Computed values

adsorbed SiHCl2 on Si-terminated NiSi2(111) by RPBE//rev-vdW-DF2 (remark: the same calculation in rev-vdW-DF2 missed its lab check) → formation energy taking HCl(g), SiH4(g) and H2(g) as reference states -1.64 eV
cyclic adsorbate cyclo[C(CHCH)CHCHCHCHCH] on a Ru(10-11) slab by RPBE//rev-vdW-DF2 (remark: the same calculation in rev-vdW-DF2 missed its lab check) → formation energy referenced to gas-phase CH4 and H2 8.46 eV
chlorine incorporated in place of oxygen in a low-density amorphous InGaZnO4 network (mass density 5.24 g/cm³), O site with bond lengths of 1.86, 1.90 Å (O–Ga) and 2.03, 2.27 Å (O–Zn) before defect formation, ε_F at the CBM, μ = ½E(Cl2) and ½E(O2) by r²SCAN (remark: a learned potential made the glass; not checked against measurements; one site in one model; the ion has left its site, so it's more like an interstitial near a neutral vacancy; a lower form of another sort isn't counted) → charged-state formation energy (q = -1) 2.53 eV
interstitial O2 molecule in amorphous In-Ga-Zn oxide (In:Ga:Zn = 1:3:6), site adjoining a void, optimized at q = 0 to O2 of spin multiplicity 3, one O with a 2.43 Å bond to Zn, the other with no M–O bond, ε_F at the CBM, chemical potential from O2 gas by HISS (remark: a learned potential made the glass; not checked against measurements, and a related check on crystals missed; without dispersion; one site in one model) → charged-state formation energy (q = 0) 0.94 eV, charged-state formation energy (q = -1) -0.47 eV, charged-state formation energy (q = -2) -1.40 eV
single N-for-O substitution in an amorphous oxide with cation composition In:Ga:Zn = 4:1:1, O site initially coordinated by four In (2.14, 2.18, 2.24, 2.40 Å), Fermi level at the CBM, chemical potentials from ½N2 and ½O2 by HISS (remark: a learned potential made the glass; not checked against measurements, and a related check on crystals missed; a single hole may be bound too weakly; one site in one model) → charged-state formation energy (q = 0) 4.95 eV
adsorbed CH3CH(CH2)CH3 on Al-terminated Al3Ti(110) by optB88-vdW//rev-vdW-DF2 (remark: the same calculation in rev-vdW-DF2 missed its lab check) → formation energy referenced to gas-phase CH4 and H2 2.19 eV
BH/Rh(111) by rev-vdW-DF2 (remark: this method missed its lab check) → formation energy referenced to gas-phase BH3 and H2 -1.96 eV
CCHCH2CCCH2CH2CHO/Ir(211) by optB88-vdW//rev-vdW-DF2 (remark: the same calculation in rev-vdW-DF2 missed its lab check) → formation energy taking CH4(g), H2O(g) and H2(g) as reference states 6.35 eV
CCC/Mo(111) by optB88-vdW//rev-vdW-DF2 (remark: the same calculation in rev-vdW-DF2 missed its lab check; some starts fell apart, so it may be short-lived) → formation energy referenced to gas-phase CH4 and H2 3.87 eV
Si vacancy near the interface of SiO2 on 4H-SiC(11-20), 0.7 Å into the 4H-SiC from interface 2, at a site bonded to 3 C + 1 O, Fermi level at the VBM of 4H-SiC, against Si by HSE (remark: one site in one model; the defect moves or rebonds away from this site; includes a wider rearrangement of the stack; not converged with the cell's size; not checked against measurements) → ΔH_f (q = +2) 0.38 eV
CH2 adsorbed on Si-terminated CoSi2(111) precovered with 16.1 Si per nm², 1.12 nm² cell by RPBE//rev-vdW-DF2 (remark: the same calculation in rev-vdW-DF2 missed its lab check on clean surfaces) → formation energy referenced to gas-phase CH4 and H2 1.74 eV, change in adsorption energy relative to the clean surface (positive = weaker binding) 0.57 eV
SiI2OCH(CH3)2/C54-TiSi2(111) (Si-terminated) by r2SCAN+rVV10//rev-vdW-DF2 (remark: the same calculation in rev-vdW-DF2 missed its lab check) → ΔE_f (references: CH4(g), H2O(g), SiH4(g), HI(g), H2(g)) -1.37 eV
CH2C(CH2)NH2* on the Mo/N-terminated β-Mo2N(001) surface by rev-vdW-DF2 (remark: this method missed its lab check; the program warned about an electronic state) → formation energy taking CH4(g), NH3(g) and H2(g) as reference states 1.10 eV
one N atom replacing one O atom in amorphous Ga-Zn oxide (Ga:Zn atomic ratio 5:1), in place of an O atom that was bonded to Ga at 1.81 and 1.84 Å and Zn at 2.08 Å, Fermi level at the bottom of the conduction band, with 1/2 N2 and 1/2 O2 as references by r²SCAN (remark: a learned potential made the glass; not checked against measurements, and a related check on crystals missed; a single hole may be bound too weakly; one site in one model) → charged-state formation energy (q = 0) 4.62 eV
adsorbed SiBr2I on Si-terminated Mo3Si(110) by r2SCAN+rVV10//rev-vdW-DF2 (remark: the same calculation in rev-vdW-DF2 missed its lab check) → formation energy relative to HBr(g), SiH4(g), HI(g) and H2(g) -4.18 eV
IrCl adsorbate on IrSi(011) with Si termination, indexed with axes b < a < c by optB88-vdW//rev-vdW-DF2 (remark: the same calculation in rev-vdW-DF2 missed its lab check) → E_f [reference phases: Ir(s), HCl(g), H2(g)] -0.34 eV